Simulation summary

1. surface reaction CH3C(C)C(CH3)CHO(ads) + O(ads) → CH3C(C)C(CH3)CO(ads) + OH(ads) on Ru(10-15): harmonic transition-state theory on r2SCAN+rVV10//rev-vdW-DF2 (remark: the same calculation in rev-vdW-DF2 missed its lab check on barriers) log10 of the forward rate constant in s⁻¹ at 200 °C, per site at unit coverages -7.0, log10 of the forward rate constant in s⁻¹ at 300 °C, per site at unit coverages -3.5, log10 of the forward rate constant in s⁻¹ at 400 °C, per site at unit coverages -0.9, log10 of the reverse rate coefficient in s⁻¹ per surface site at 300 °C, for unit coverages of the reacting species -4.5